{"formula": "Ru", "sg": "#194", "case": "cleavage through a sheet of Ni on Ru sites in the (0001) plane, Ni coverage 3.95 atoms nm⁻² or 1 per 4 primitive 1×1 cells, no net cell charge, cleavage through a 2.13 Å interlayer gap", "xc": "RPBE on rescaled r²SCAN geometries", "remark": "not checked against measurements", "change in rigid work of separation per Ni atom relative to the pure crystal [eV]": -0.62, "critical stress σc for rigid cleavage, estimated at the r²SCAN peak-stress opening [GPa]": 32.7, "estimated change in peak cohesive stress (σ_max − σ_max,pure)/σ_max,pure at the r2SCAN peak-traction opening [%]": -6.5}